According to DFT-r2SCAN, zinc substituting for tantalum in B-Ta2O5 has a d_min(Zn–O), q = +2 of 1.83 Å, a zinc displacement from the lattice site in the +2 charge state of 1.43 Å, a d_min(Zn–O), q = +1 of 1.83 Å, a zinc displacement from the lattice site in the +1 charge state of 1.22 Å, a d_min(Zn–O), q = -3 of 1.95 Å and a zinc displacement from the lattice site in the -3 charge state of 0.03 Å.

At the DFT-r2SCAN level, a zinc interstitial in wurtzite BeO (remark: the guest may have taken a host atom's site) shows a d_min(Zn–O), q = +2 of 1.81 Å and a d_min(Zn–O), q = +1 of 1.86 Å.